Computed values

We ran r²SCAN+D3(BJ)-ATM on Y substituting for Ca in CaB2H8 in P42/m (1 in 4) (remark: doubtful: it includes the strain energy of another functional's geometry) and found that its ΔE_sub is 1.5 eV.
We ran HSEsol on an ultrathin sheet of TaMn2S6 and found that its largest on-site spin moment is 3.079 μ_B.
We ran r²SCAN on the Va_Rh^{0} defect in Hf3Rh2NiInAl2 in Cm, monoclinic (27-site supercell, all Δμ = 0 relative to the elemental phases) and found that its ΔEf is 3.2 eV.
We ran HSE on La7YO12 in Pm, monoclinic and found that its computed Eg is 3.8 eV.
We ran HSE on the Sc4AsS3(100) surface in I4/mmm, tetragonal (d_slab = 7.8 Å) and found that its work function is 2.9 eV.
We ran MACE-MPA-0 (machine-learned potential) on the B_i^{0} defect in RuPtO4 in P21/c, monoclinic (24-site supercell, all Δμ = 0 relative to the elemental phases) and found that its ΔEf is -1.8 eV.
We ran r²SCAN on Cs3VO2S2 in Imm2 (remark: doubtful: it relaxed to a cell whose proportions differ from the given one's by over 8%) and found that its hole effective mass (harmonic mean over directions) is 1.969 m₀.
When the Mg_Ti defect (site 2 of 2) in Ti4InC2P in P-6m2, hexagonal (1 out of 16) is calculated with HSE, the N(E) within ~0.4 eV of EF is 0.361 states/eV per atom.